NaGaH4 [Cmcm] | r2SCAN meta-GGA | energy required to liberate one H2 molecule: 0.19 eV per molecule | mass loss as H2 in the first decomposition step: 2.08 %
HfFeH6 [F-43m], species: H2 | r2SCAN meta-GGA | energy required to liberate one H2 molecule: 0.38 eV per molecule | mass loss as H2 in the first decomposition step: 1.68 %
LaAlH6 [R-3m] | r2SCAN meta-GGA | energy required to liberate one H2 molecule: 0.46 eV per molecule | mass loss as H2 in the first decomposition step: 1.76 %